Simulation summary

a monolayer of GeSe isostructural with SnS (at +2% strain along the armchair axis with the other axis held, in a form that is relaxed from a start with the two planes slid opposite ways, and the metals close together between the chalcogens, on the polar form's lattice) was studied in LDA (remark: not checked against measurements), where its energy relative to the polar form equals 103.59 meV per 4-atom cell. a Janus monolayer of SnS-type Pb$_2$SeTe with the PbSe half above and the PbTe half below (nonpolar reference, fully relaxed) was studied in r2SCAN (remark: not checked against measurements), where its energy relative to the polar form equals 15.33 meV per 4-atom cell. Within LDA, a monolayer of SnS-type PbGeS$_2$ whose upper sublayer holds Ge and S and whose lower sublayer holds Pb and S (with no polar displacement, on the polar form's lattice) (remark: not checked against measurements) is found to have an energy relative to the polar form of 111.28 meV per 4-atom cell. PbSnSeTe in SnS-type monolayer form, Sn and Se up, Pb and Te down (in a form that is relaxed from a start with the two planes slid opposite ways, and the metals close together between the chalcogens, on the polar form's lattice) was studied in LDA (remark: not checked against measurements), where its energy relative to the polar form equals 269.80 meV per 4-atom cell. Within r2SCAN+rVV10, SnSiSSe in SnS-type monolayer form, Si and S up, Sn and Se down (in a form that is relaxed from a start with the two planes slid opposite ways, and the metals close together between the chalcogens, on the polar form's lattice) (remark: not checked against measurements; the gap closes away from the polar form, so it's sensitive to the k-mesh) is found to have an energy relative to the polar form of -260.07 meV per 4-atom cell. Within r2SCAN+rVV10, an SnS-type monolayer of SnSiSe2 (Si and Se above, Sn and Se below) (lowest form kept from a search in a 2×2 cell, on the polar form's lattice, space group P1) (remark: not checked against measurements; the gap closes away from the polar form, so it's sensitive to the k-mesh; only roughly relaxed, and may have returned to the polar or another known form) is found to have an energy relative to the polar form of -150.00 meV per 4-atom cell. Within PBEsol, an SnS-type monolayer of PbSnS2 (Sn and S above, Pb and S below) (in a form with no polar shift, on the polar form's lattice) (remark: not checked against measurements) is found to have an energy relative to the polar form of 2.97 meV per 4-atom cell. Within r2SCAN+rVV10, a monolayer of SnS-type SiGeTe$_2$ whose upper sublayer holds Si and Te and whose lower sublayer holds Ge and Te (in a form that is relaxed from a start with the two planes slid opposite ways, and the metals close together between the chalcogens, on the polar form's lattice) (remark: not checked against measurements; the gap closes away from the polar form, so it's sensitive to the k-mesh; the gap closes, so it's sensitive to the k-mesh) is found to have an energy relative to the polar form of -266.75 meV per 4-atom cell. a monolayer of SnS-type SnSiS$_2$ whose upper sublayer holds Si and S and whose lower sublayer holds Sn and S (in a form with the cell's two metals shifted opposite ways, on the polar form's lattice) was studied in r2SCAN (remark: not checked against measurements; the gap closes away from the polar form, so it's sensitive to the k-mesh), where its energy relative to the polar form equals 256.62 meV per 4-atom cell. a monolayer of PbS isostructural with SnS (with no polar displacement, on the polar form's lattice) was studied in LDA (remark: not checked against measurements; it has no polar well), where its energy relative to the polar form equals 0.00 meV per 4-atom cell. Within LDA, a monolayer of SnTe isostructural with SnS (at +4% strain along the zigzag axis with the other axis held, in a form that is relaxed from a start with the two planes slid opposite ways, and the metals close together between the chalcogens, on the polar form's lattice) (remark: not checked against measurements; the gap closes, so it's sensitive to the k-mesh; the polar form is unstable) is found to have an energy relative to the polar form of 334.32 meV per 4-atom cell. Within LDA, a monolayer of GeS isostructural with SnS (at +4% strain along the armchair axis with the other axis held, in a form that is relaxed from a start with the two planes slid opposite ways, and the metals close together between the chalcogens, on the polar form's lattice) (remark: not checked against measurements) is found to have an energy relative to the polar form of 48.78 meV per 4-atom cell.